Q: What does r²SCAN give for zinc at the Σ13 (431) symmetric tilt boundary about the [$\bar{1}$11] axis in fcc copper (Cu-site substitution, solute areal density 1.02 nm⁻²)?
A: The shortest Zn–Cu interatomic distance is 2.51 Å, the net atomic charge of the Zn solute from Bader analysis is 0.31 e and the solute-induced expansion normal to the boundary (relative to the clean boundary) is 0.03 Å.